Ta<sub>2</sub>Pt<sub>9</sub>Al (No. 123), neutral Vac<sub>Ta</sub> center, 24-atom cell by v2-sregTM -> density of states within about 0.4 eV of the Fermi level 0.458 states/eV per atom
Ca<sub>2</sub>Ag<sub>4</sub>ZnGa<sub>3</sub> (No. 115), neutral Vac<sub>Ca</sub> center, 30-atom cell by HSE06 -> density of states within about 0.4 eV of the Fermi level 0.392 states/eV per atom
BaScSi (No. 129), Pb<sub>Si</sub> center, 1 in 8 by mBEEF -> density of states within about 0.4 eV of the Fermi level 0.793 states/eV per atom
PtAu (P4/nmm), neutral Au-on-Pt antisite, 36-atom cell by r²SCAN -> density of states within about 0.4 eV of the Fermi level 0.743 states/eV per atom
MoRu<sub>10</sub>Co (No. 148), Pd<sub>Co</sub> center, 1 in 4 by HSE06 -> density of states within about 0.4 eV of the Fermi level 0.772 states/eV per atom
MgLa2Al7 (P-4m2) by MS1 -> density of states within about 0.4 eV of the Fermi level 0.437 states/eV per atom
In<sub>5</sub>AlAs<sub>3</sub>Sb<sub>3</sub> (No. 38), S<sub>As</sub> center (next to 6 In), 1 in 12 by HSE06 -> density of states within about 0.4 eV of the Fermi level 0.310 states/eV per atom
Pd2InS3 (P-3m1), Pb substituting for In, 1 in 6 by r2SCAN+rVV10 -> density of states within about 0.4 eV of the Fermi level 0.440 states/eV per atom
Mg2TiGa (P4/mmm), Sc substituting for Ti, 1 in 8 by rMS-RPBEl -> density of states within about 0.4 eV of the Fermi level 0.535 states/eV per atom
Zr<sub>6</sub>RhBi<sub>2</sub> (No. 189), Ge<sub>Bi</sub> center, 1 in 6 by HSE06 -> density of states within about 0.4 eV of the Fermi level 0.606 states/eV per atom
nickel carbide (No. 167) by HSE06 -> density of states within about 0.4 eV of the Fermi level 0.357 states/eV per atom
NiAl3 (Pnma) by r2SCAN+SOC -> density of states within about 0.4 eV of the Fermi level 0.267 states/eV per atom
rutile-type ruthenium dioxide, Cd<sub>Ru</sub> center, 6.25% Cd by GAM -> density of states within about 0.4 eV of the Fermi level 0.685 states/eV per atom
V<sub>3</sub>Al (No. 223), Mo<sub>Al</sub> center, 1 in 8 by PBEsol -> density of states within about 0.4 eV of the Fermi level 1.340 states/eV per atom, net spin moment of the cell 0.000 μB, largest spin moment on one atom 0.000 μB
CaCu2O3 (Pmmn) by vdW-DF2 -> density of states within about 0.4 eV of the Fermi level 0.285 states/eV per atom
Cd<sub>4</sub>Ge<sub>4</sub>As<sub>3</sub>P<sub>5</sub> (No. 8) by r²SCAN -> density of states within about 0.4 eV of the Fermi level 0.219 states/eV per atom
BaPt2 (Fd-3m), Pd substituting for Pt, 1 in 16 by optB86b-vdW -> density of states within about 0.4 eV of the Fermi level 0.475 states/eV per atom
WCoGe<sub>2</sub>Si<sub>2</sub> (No. 123), Ga<sub>Si</sub> center, 25% Ga by r²SCAN -> density of states within about 0.4 eV of the Fermi level 0.229 states/eV per atom
HfPt<sub>6</sub>Ga (No. 123), neutral Ga<sub>Pt</sub> center (next to 4 Hf and 8 Pt), 32-atom cell by r2SCAN+SOC -> density of states within about 0.4 eV of the Fermi level 0.303 states/eV per atom
T′-lanthanum cuprate (No. 139) by vdW-DF2 -> density of states within about 0.4 eV of the Fermi level 0.273 states/eV per atom
Hf<sub>2</sub>MoPt (No. 123), neutral Vac<sub>Pt</sub> center, 32-atom cell by r²SCAN -> density of states within about 0.4 eV of the Fermi level 0.668 states/eV per atom
Hf<sub>4</sub>FePt (No. 124), neutral O<sub>i</sub> center, 24-atom cell by HSE06 -> density of states within about 0.4 eV of the Fermi level 0.637 states/eV per atom
Au<sub>7</sub>AgGa<sub>2</sub>Sb<sub>2</sub> (No. 139) by OFR2 -> density of states within about 0.4 eV of the Fermi level 0.400 states/eV per atom
MgZr<sub>2</sub>Pt<sub>2</sub> (No. 127), neutral Vac<sub>Pt</sub> center, 30-atom cell by vdW-DF2 -> density of states within about 0.4 eV of the Fermi level 0.743 states/eV per atom